DFT results

Within r²SCAN+U, tapiolite Ta2FeO6 is found to have a convex hull distance ΔE_hull of 0.0 meV atom⁻¹, a density ρ of 8.15 g/cc and a formation enthalpy with spin-orbit coupling of -2.864 eV atom⁻¹. Experiment gives Ta2FeO6 (P42/mnm) a density of 7.9 g/cm³ (tapiolite).